DFT results

sodium bismuth tin oxide (NaBiSn2O6) (P4mm, tetragonal)
functional: r2SCAN meta-GGA
computed lowest direct bandgap: 2.746 eV

Pb2ZrNbO6 (Fm-3m)
functional: revPBE
DOS near E_F (about ±0.2 eV): 0.343 states/eV per atom

Cd3SSeTe (Imm2, orthorhombic)
functional: optB88-vdW
computed VBM–CBM gap: 0.51 eV

SiGe (P6_3/mmc, hexagonal)
functional: DFT (PBE)
bulk modulus B_0: 71 GPa

tetragonal perovskite BTO, under biaxial strain of -1.5% in the (100) plane
functional: GW (G₀W₀@PBE)
computed lowest direct bandgap: 3.494 eV
lab value: unstrained BaTiO3 (tetragonal, P4mm): smallest direct gap 3.05 eV (single crystal, 298 K, from k^2 extrapolation, optical absorption edge)

indium gallium telluride (InGaTe2), 2D sheet
functional: DFT (PBE)
mean NN distance: 2.723 Å
thickness d from the bottommost to the topmost atom: 5.325 Å
cell length a: 4.252 Å
⟨d_NN⟩ (Te site, 3-fold coordination): 2.798 Å

KAgH2O2 (Pm, monoclinic)
functional: DFT (PBE)
enthalpy of formation: -0.89 eV per atom

SnGeSeTe (R3m, rhombohedral), under uniaxial strain of +2% in the [0001] direction
functional: DFT (PBE)
cell length a: 4.230 Å
unit cell dimension c: 22.24 Å
density ρ: 5.752 g/cm^3
mean NN distance: 2.859 Å
shortest bond length from Sn to its first coordination sphere: 2.856 Å
largest Sn–ligand distance in the first coordination shell: 2.856 Å

Eu-Mg-Bi compound EuMg2Bi2 (P-3m1, trigonal)
functional: DFT-LDA
DOS near E_F (about ±0.2 eV): 0.664 states/eV per atom
near-E_F spin polarization: 97.07 %
maximum atom-resolved spin moment: 6.824 μB

Pb4CGe3 (Amm2)
functional: MACE-MPA-0 (machine-learned potential)
bulk modulus B_0: 43 GPa

HfTi7Si7Ge (Pm, monoclinic), at p = 3 GPa
functional: r2SCAN meta-GGA
volume per atom: 14.9 A^3/atom

Nb2AsP (Imm2, orthorhombic), under uniaxial strain of +1% in the [100] direction
functional: DFT (PBE)
cell length a: 3.419 Å
unit-cell edge length b: 3.420 Å
unit cell dimension c: 11.57 Å
density ρ: 7.159 g/cm^3
mean NN distance: 2.572 Å
shortest bond length from As to its first coordination sphere: 2.619 Å

Cd4SSe2Te (Pm, monoclinic), under biaxial strain of +2.25% in the (010) plane
functional: HSE06 hybrid DFT
computed VBM–CBM gap: 1.13 eV

lanthanum scandium aluminum oxide (LaScAl2O6) (Imm2, orthorhombic), under biaxial strain of +4.5% in the (010) plane, other dimensions fixed
functional: PET-OMat-S+D3(BJ) (machine-learned potential)
strain energy per atom: 54.42 meV/atom
average in-plane stress (tensile positive): 16.74 GPa

silver gallium bromide (AgGaBr4), 2D sheet
functional: DFT (PBE)
CBM depth below vacuum: 4.76 eV

SnZn5S3Se3 (P3m1, trigonal)
functional: MACE-MPA-0 (machine-learned potential)
volume per atom: 23.9 A^3/atom